r2SCAN+rVV10 gives the etch step (*Ge)(*GeH)2Ge(OH) + H2O(g) + H2O(g) → (*Ge)(*GeH)Ge(OH)2 + *GeH2 + H2O(g) (H2O breaking the Ge-Ge chain bond, with a second H2O as the proton's relay) on Ge(110) surface with each topmost Ge atom bonded to one H atom (1.36 nm² cell) a TS imaginary frequency (lower bound) of 706 1/cm. r2SCAN+rVV10 gives the reaction O-BBr2* + H2O → O-BBr(OH)* + HBr (co-reactant's ligand exchange; following O-H* + BBr3 → O-BBr2* + HBr; the grafted B is bonded to one O of the surface) on α-cristobalite SiO2(101) slab with 4.9 single Si–OH groups per square nanometer of surface (1.63 nm² cell) (remark: so low a frequency is only rough) a TS imaginary frequency (lower bound) of 163 1/cm. r2SCAN+rVV10 gives the etch step (*N)3SiF + H(g) → (*N)2SiF• + *NH (H• breaking the Si-N back bond, from the N side) on amorphous Si3N4 with F and NH surface densities of 4.3 and 4.3 nm⁻², respectively (at a site with one Si that starts bonded to F at 1.58, N at 1.73, N at 1.77 and N at 1.80 Å, whose 1.73 Å bond breaks, 1.16 nm² cell) (remark: one patch of a glass that a learned potential made; one site of one small amorphous model; the saddle covers only a later part of the step; the surface is metastable, as it has a lower form; so low a frequency is only rough) a TS imaginary frequency (lower bound) of 167 1/cm.